Computed values

At the r²SCAN+rVV10 level, the etch step (*O)3Zr(OH) + HF(g) + H2O(g) → (*O)3ZrF + H2O(g) + H2O(g) (HF replacing OH, with H2O as the proton's relay; Zr in place of the reacting Si atom) on α-cristobalite SiO2 cut along the (101) plane and hydroxylated to 4.9 Q³ Si–OH groups per nm² (supercell cross-section 1.63 nm²) shows a dipole moment change Δμz per cell (z pointing out of the surface, after minus before the step, any volatile product removed) of -0.02 e Å.

At the r²SCAN+rVV10 level, the etch step (*Si)GeBr3 + HCl(g) → *SiH + GeBr3Cl(g) (HCl breaking the last Ge-Si back bond) on Si(111), with one H on each top Si atom (1.15 nm² cell) shows a change in outward dipole moment per cell from the initial surface to the transition state of -0.09 e Å, a partial atomic charge (Hirshfeld) of the reacting Si in the transition structure of 0.06 e, a partial atomic charge (Hirshfeld) of the reacting Ge in the transition structure of 0.30 e, a partial atomic charge (Hirshfeld) of the reacting Cl in the transition structure of -0.16 e, a partial atomic charge (Hirshfeld) of the reacting H in the transition structure of -0.02 e and a dipole moment change Δμz per cell (z pointing out of the surface, after minus before the step, any volatile product removed) of 0.38 e Å.